DFT results

Calculations on zinc iron scandium oxide (Zn4FeScO7) (space group No. 156) with r²SCAN+U yield a volume of 11.7 Å³/atom. With DFT-r2SCAN, we obtain for HfZn intermetallic (space group No. 221) a bulk modulus of 126 GPa. Calculations on rubidium cobalt trichloride (RbCoCl3) (space group No. 221) with DFT-HSE06 yield a calculated band gap of 3.38 eV. With DFT-r2SCAN, we obtain for barium palladium antimonide (BaPdSb) (space group No. 194) a density of 6.69 g/cm³, a cohesive energy of 3.93 eV/atom and a states at Fermi level of 0.67 per eV per atom.